Calculated properties

Y2IrNi3Ga4 (space group C222), Cu substituting for Ni (4-fold site), 1 in 9 by HSE06 hybrid DFT -> mean density of states in a window of roughly ±0.4 eV centred on E_F 0.461 states/eV per atom
GaIn2Zr (space group P4/mmm) by OFR2 -> mean density of states in a window of roughly ±0.4 eV centred on E_F 0.424 states/eV per atom
IrLaSr (space group P3m1) by HSE06 hybrid DFT -> mean density of states in a window of roughly ±0.4 eV centred on E_F 0.419 states/eV per atom
Au2InMg7 (space group I4/mmm), neutral magnesium vacancy (VMg) (2-fold site), 50 atoms per supercell by HSE06 hybrid DFT (remark: doubtful: a label or description may not fit the structure that was computed) -> mean density of states in a window of roughly ±0.4 eV centred on E_F 0.338 states/eV per atom
Y8ZnAl2 (space group P-1), La substituting for Y (next to 2 Al, 10 Y and 1 Zn), 1 in 24 by r2SCAN meta-GGA -> mean density of states in a window of roughly ±0.4 eV centred on E_F 0.962 states/eV per atom
MgPd14Ti (space group P4/mmm), neutral palladium vacancy (VPd) (site 1 of 5), 32 atoms per supercell by DFT (PBEsol) -> mean density of states in a window of roughly ±0.4 eV centred on E_F 1.077 states/eV per atom
Cu3Au-type Cu3Pd, substitutional gold impurity at the copper site (AuCu), 16.7% Au doping by HSE06 hybrid DFT -> mean density of states in a window of roughly ±0.4 eV centred on E_F 0.211 states/eV per atom
SnGe (space group Cm), Bi substituting for Ge (next to 2 Ge and 2 Sn), 1 in 18 by r²SCAN+SOC -> mean density of states in a window of roughly ±0.4 eV centred on E_F 0.133 states/eV per atom
AgInLaMg (space group F-43m) by r2SCAN meta-GGA -> mean density of states in a window of roughly ±0.4 eV centred on E_F 0.394 states/eV per atom
Ca6Zn5Sn (space group Immm) by r²SCAN+D3(BJ) -> mean density of states in a window of roughly ±0.4 eV centred on E_F 0.518 states/eV per atom
Cr3Ga2Mn (space group P4mm) by r2SCAN meta-GGA -> mean density of states in a window of roughly ±0.4 eV centred on E_F 0.725 states/eV per atom
Cu6PdZn (space group P-6m2), substitutional manganese impurity at the palladium site (MnPd), site fraction 1/6 by DFT (PBEsol) -> mean density of states in a window of roughly ±0.4 eV centred on E_F 0.341 states/eV per atom, spin polarization near E_F -3.32 %, total spin magnetic moment of the cell 3.932 Bohr magnetons, largest on-site spin moment 3.572 Bohr magnetons
D024 ZrPt3 (space group P63/mmc), Hf substituting for Zr (site 2 of 2), 1 in 8 by r2SCAN meta-GGA -> mean density of states in a window of roughly ±0.4 eV centred on E_F 0.188 states/eV per atom
Ta4Nb2C5 (space group C2/m), Cl substituting for C (site 3 of 3), 6.67% Cl by MS0 -> mean density of states in a window of roughly ±0.4 eV centred on E_F 0.314 states/eV per atom
Ca3La5Se8 (space group R-3m), neutral selenium vacancy (VSe) (next to 3 Ca and 3 La), 32 atoms per supercell by vdW-DF-cx -> mean density of states in a window of roughly ±0.4 eV centred on E_F 0.511 states/eV per atom
AuIr2La3Mg3 (space group P31m), neutral native magnesium interstitial (Mg_i), 27 atoms per supercell by vdW-DF3-opt2 -> mean density of states in a window of roughly ±0.4 eV centred on E_F 0.624 states/eV per atom